{"formula": "Sc2NiSi", "sg": "Amm2", "xc": "r²SCAN, for its lowest face", "surface energy [J/m²]": 1.09, "work function [eV]": 3.25}
{"formula": "BaRhAl4", "sg": "Pmma, orthorhombic", "xc": "DFT (r2SCAN)", "bulk modulus [GPa]": 58}
{"formula": "BaGaSiH", "sg": "P3m1, trigonal", "case": "(10-11) surface", "xc": "DFT (r2SCAN)", "remark": "may be polar", "surface energy [J/m²]": 0.75}
{"formula": "MnTa2Se6", "sg": "C2/m", "xc": "r²SCAN+rVV10", "remark": "the magnetic order is undecided", "largest atomic moment [μB]": 3.44, "magnetisation [T]": 0.23, "size of the spin polarisation at Fermi level [%]": 8, "lead of parallel spins over the best other order [meV per magnetic atom]": 2}